Simulation summary

[HSE06] Li2 Mn1 Nb2 O5 (R3m, rhombohedral): largest site-resolved magnetic moment = 3.78 μ_B, magnetic polarization J = 0.00 T, energy gain of the FM state over the most stable alternative spin configuration = -324 meV per magnetic atom
[r2SCAN] Ca2 Fe2 N5 Ta1 (Pnnm, orthorhombic): average volume per atom = 12.8 Å³ per atom
[r2SCAN] Ba2 O6 Pd1 Te1 (I4/m, tetragonal): calculated E_gap = 1.19 eV
[HSE06] Co2 Mg1 O3 (Cmmm, orthorhombic): calculated lowest direct bandgap = 4.02 eV, density = 5.55 g/cm³
[r²SCAN+U] Ba3 Cs23 F48 Gd1 Ni4 (P1, triclinic): E_form = -2.86 eV per atom
[r²SCAN+U] F8 Mn3 (P-1, triclinic): shear modulus G = 24 GPa, Young's modulus E = 60 GPa
[HSE06] Fr5 In1 Te4 (C2, monoclinic): calculated E_gap = 2.04 eV
[r²SCAN+rVV10] As1 Cr1 Se4 Zr2 (C2/m, monoclinic) (remark: the magnetic order is undecided): net magnetic moment μ = 0.00 μB per atom
[r²SCAN+U] Ni2Rh2O5 (P321): E_form = -1.05 eV per atom
[r²SCAN+rVV10] MgNiGe3As4 (P-1), no spin: density = 5.28 g/cm³, atomisation energy per atom = 3.65 eV per atom, N(EF) = 0.117 per eV per atom
[r2SCAN] Ga1 Mn3 N1 (Pm-3m, cubic): E_form = -0.41 eV per atom
[revTPSS] Bi5 In10 Nb3 Ni15 Zr12 (C2, monoclinic): E_form = -0.37 eV per atom
[r2SCAN] tau-MnAl (P4/mmm, tetragonal): density = 4.90 g/cm³, ΔE vs. competing phases = -66 meV/atom, atomisation energy per atom = 3.73 eV per atom, N(EF) = 0.36 per eV per atom; vs measured: MnAl (τ (L1_0), P4/mmm): density 5.2 g/cm³
[r2SCAN] Ba1 N4 W1 Zr1 (I-4, tetragonal): net magnetic moment μ = 0.00 μB per atom
[r2SCAN] MnNi4 (I4/m): K0 = 188 GPa
[r2SCAN] Br3 Cl6 Cu2 Rb3 (R-3c, rhombohedral): E_form = -1.20 eV per atom